Ti4C3O in Cmmm, B substituting for C (site 2 of 2), 1 in 12 by DFT-HSE06 → DOS within ~0.4 eV of E_F 0.236 states/eV per atom
Sr3Cu4As4 in P-3m1 by DFT-PBEsol → DOS within ~0.4 eV of E_F 0.364 states/eV per atom
Cu2ZnSnS4 in I-4, Hf substituting for Zn, 1 in 5 by DFT-HSE06 (remark: doubtful: it includes the strain energy of another functional's geometry) → substitution energy 0.7 eV
Au6Cu3Ga2 in P-1 by DFT-r2SCAN → bulk modulus 129 GPa
Cs2AgAuCl5F in Fmm2 by DFT-HSE06 → orientationally averaged effective hole mass (harmonic average) 0.776 m_e, E_mix (ref. Cs2AgAuF6 and Cs2AgAuCl6, both I4/mmm) 2.131 meV per atom
Sr4HgPb2 in R-3m, (11-20)-oriented surface, slab thickness = 8.5 Å by rev-vdW-DF2 (remark: doubtful: it includes the strain energy of another functional's geometry) → surface energy per unit area 0.6 J m-2
CaZn2GaAl in Imm2, (100)-oriented surface, slab thickness = 10.2 Å by r2SCAN+rVV10 → WF 4.1 eV
CsK2Br3 in Immm, (010)-oriented surface, slab thickness = 6.9 Å by HISS → E_vac − E_CBM 1.1 eV